## free-standing (010) slab of polar orthorhombic (Pca21) Hf0.5Zr0.5O2 with 2 cation layers, polar axis c, Hf and Zr in alternating planes, in-plane lattice relaxed, areas as cut, bare
r2SCAN+rVV10 results
remark: not checked against measurements; the film left that phase as it relaxed, and what it became depends on the search
in-plane ε_min relative to the bulk lattice parameters, tensile positive: -10.30 %
greater of the two in-plane principal strains relative to bulk, with tension taken as positive: 7.71 %
energy released on relaxing the in-plane lattice parameters: 489.0 meV per cation